DFT results

Q: What does DFT-r2SCAN give for an iron interstitial in monoclinic HfO2 (net spin 3 μB at charge +3 and 4 μB at charge +2) (remark: the spin is unsure; this method missed its lab check)?
A: The (+3/+2) triple donor level above the valence band is 1.48 eV and the (+3/+2) triple donor level below the conduction band is 3.11 eV.

Q: What does RPBE//r²SCAN+rVV10 give for the etch step (*C)CH3 → *CH + CH2(g) (CH2 leaving; once the site has reacted with 2 H2) on C(100)-(2×1):H diamond with one H per dimer C (1.01 nm² cell) (remark: r2SCAN+rVV10 missed its lab check on desorption; may include the relief of strain in an etched pit)?
A: The ΔE for the reaction giving separated products is 1.80 eV.

Task: estimate the r²SCAN+rVV10 result for a neutral Te atom on Si's site in clean Si(001)-2×1 (2.36 nm² cell) (remark: this method missed its lab check; a structure isn't fully relaxed; includes a rearrangement of the surface; may include the trapping of the dopant's carrier).
Answer: segregation energy from the ninth to the top atomic layer, negative if favourable -3.42 eV, segregation energy from layer 9 to layer 3 (beneath a dimer row), negative if favorable -0.91 eV and segregation energy from layer 9 to layer 4 (beneath a dimer row), negative if favorable -1.56 eV

Task: estimate the harmonic transition-state theory on RPBE//rev-vdW-DF2 result for the reaction SiH3N(CH3)2* → SiH2N(CH3)2* + H* on Si-terminated IrSi(011) (axes b < a < c) precovered with 3.8 N(CH3)2 per nm² (1.57 nm² cell) (remark: the layer rearranges into a higher form than its reference, and a lower one may exist; any barrier to entering the layer is left out; may be too fast, as any rise to the separated fragments isn't counted).
Answer: log₁₀ of the reaction probability per gas-surface collision at 300 °C, without blocking by the layer -24.2

Task: estimate the r²SCAN ΔSCF on r²SCAN+rVV10 geometries result for a Co atom (in C11H10Co2O5; bonded to 4 C, and to 3 Cu of the surface) of the adsorbed product of the step CCTBA → CO* + C11H10Co2O5* (CCTBA dissociates at its Co-C bond) on pristine Cu(111) (coverage 1.14 per nm²) (remark: not checked against measurements; the product may have lower forms; less sure for a transition metal in a compound).
Answer: core-level Co 2p3/2 binding-energy shift (relative to Co bonded to 5 C and Co in gaseous CCTBA, after adding the adsorbate-free surface's work function) -2.73 eV, initial-state part of the Co 2p3/2 shift (relative to Co bonded to 5 C and Co in gaseous CCTBA, after adding the adsorbate-free surface's work function) -0.52 eV and final-state (screening) part of the Co 2p3/2 shift (relative to Co bonded to 5 C and Co in gaseous CCTBA, after adding the adsorbate-free surface's work function) -2.21 eV

Q: What does HSE06-D3//r²SCAN+rVV10 give for RuCp2 adsorbed on bare 4H-SiC(11-20) (coverage 0.93 per nm², intact) (remark: the same calculation in r2SCAN+rVV10 missed its lab check; partly dissociated, with a bond stretched by over 18%)?
A: The E_ads (negative for stable adsorption) is -3.44 eV.

Q: What does DD-RSH-CAM give for a platinum-on-beryllium substitution in alpha-BeO?
A: The zero-phonon energy for hole capture at a centre of charge -1 is 5.98 eV, the Franck-Condon shift dFC for capture of a hole by a center of charge -1 is 1.10 eV, the avg. phonon energy (h⁺ capture at q = -1) is 107 meV, the lower-bound Huang-Rhys factor for capture of a hole by the defect with charge -1 is 10.3, the classical activation energy for non-radiative capture of a hole by the defect with charge -1 is 5.42 eV and the emission peak energy for radiative hole capture in charge state -1 is 4.88 eV.

Q: What does DFT-r2SCAN give for the 12 Ga atoms in non-crystalline In–Ga–Zn oxide with [In]:[Ga]:[Zn] = 4:1:1 (defect-free, quenched sample 5) (remark: not checked against measurements; a learned potential made the glass)?
A: The std dev of initial-state ΔBE(Ga 1s) over atomic sites is 0.18 eV, the lowest initial-state Ga 1s core-level shift (CLS) with respect to the mean binding energy is -0.37 eV and the initial-state EB,max − ⟨EB⟩ for the Ga 1s level of these atoms is 0.23 eV.

Q: What does DFT-PBEsol give for a helium interstitial in zincblende AsGa (F-43m) (in the lowest form on its migration path) (remark: the same calculation in r2SCAN missed its lab check)?
A: The diagonal component of the isotropic elastic dipole tensor, P11 = P22 = P33 (charge state 0, positive for lattice expansion) is 1.8 eV.

Q: What does LDA on PBEsol geometries give for randomly distributed substitutional S on N sites in NZr (Fm-3m) (12.0 per 100 lattice sites, or 24% of the N sites)?
A: The density of states at the Fermi level is 0.37 states/(eV atom).

Task: estimate the r²SCAN with half a core hole result for an O atom (neighbours In at 2.06 Å (which has 5 O), In at 2.10 Å (5 O), In at 2.17 Å (5 O); 2.54 Å from the defect) at an O vacancy (charge 0; the missing O was bonded to 3 In and 1 Ga; nearest metals Ga at 1.5 Å, In at 2.2 Å, In at 2.2 Å, In at 2.8 Å and In at 3.6 Å) in non-crystalline In–Ga–Zn oxide with [In]:[Ga]:[Zn] = 10:1:1 (1 eV broadening, energy scale calibrated to ZnO's measured peak) (remark: not checked against measurements; a learned potential made the glass; the structure isn't a minimum in HSE06; includes a lasting rearrangement of the glass).
Answer: O K-edge absorption intensity at the top of peak 1 of 3 (as a cross section) 0.86 Mb, O K-edge absorption cross section at the 2nd of 3 peaks 0.79 Mb and O K-edge absorption cross section at the 3rd of 3 peaks 0.78 Mb

Task: estimate the transition-state theory on r²SCAN+rVV10 result for the reaction P-O + HCl → P-Cl + H-O of one molecule with one P-O bond in BPSG (Si28B6P4O75 model, Si:B:P = 14:3:2) (at one 1.56 Å bond picked as typical, with the attacked P bonded to 4 O, and the leaving O to 1 P and 1 Si at an angle of 147° to the bond) (remark: not checked against measurements; the glass is a bond-switching model; rough, as the saddle's unstable mode wasn't resolved; no tunnelling or back reaction).
Answer: log10 of the pre-exponential factor in s⁻¹ at 25 °C, including the zero-point contribution 12.2, log10 of the pre-exponential factor in s⁻¹ at 400 °C, including the zero-point contribution 12.5 and log10 of the pre-exponential factor in s⁻¹ at 900 °C, including the zero-point contribution 12.6

Task: estimate the HSE06 on r²SCAN geometries result for an O atom (bonded to 4 In; 3.53 Å from the defect) at an O vacancy (charge 0; the missing O was bonded to 2 In and 1 Ga; nearest metals In at 1.7 Å, In at 1.9 Å, Ga at 2.6 Å, Ga at 3.1 Å and Ga at 3.4 Å) in non-crystalline In–Ga–Zn oxide with [In]:[Ga]:[Zn] = 3:2:1 (remark: such values missed their lab check; a learned potential made the glass).
Answer: ¹⁷O quadrupolar coupling constant C_Q 2.08 MHz

Q: What does r²SCAN+rVV10 give for an individual P atom on a defect-free, free-standing trigonal prismatic (1H) MoS2 monolayer (at the transition state for passing through)?
A: The total m_spin is 1 μ_B.

Q: What does HSE06 (relaxed in HSE06) give for oxygen interstitial defect in a-In-Zn-O, In/Zn = 1/1 (at a site where it rests at charge 0 as a peroxide ion, with O bonded to Zn at 1.99 Å, In at 2.13 Å, Zn at 2.46 Å, and O bonded to Zn at 1.94 Å, In at 2.42 Å, Fermi level at the conduction band minimum, against ½O2) (remark: a learned potential made the glass; not checked against measurements, and a related check on crystals missed; one site in one model)?
A: The E_f (q = 0) is 0.91 eV.

Task: estimate the HSE06 on r²SCAN geometries result for cubic ZnS (F-43m) doped with Br on 6.25% of the S sites (1.6×10²¹ cm⁻³) (periodic array of neutral dopants, at the undoped r2SCAN lattice, no spin-orbit coupling) (remark: not checked against measurements).
Answer: doping-induced valence band edge shift (aligned at the host cores) -0.108 eV, VBM spectral weight 95 %, proportion of the VBM wavefunction residing on Br 2.2 %, CBM shift upon doping, with host-core alignment -0.241 eV, Bloch spectral weight of the CB edge 95 % and projection of the CBM state onto Br 1.6 %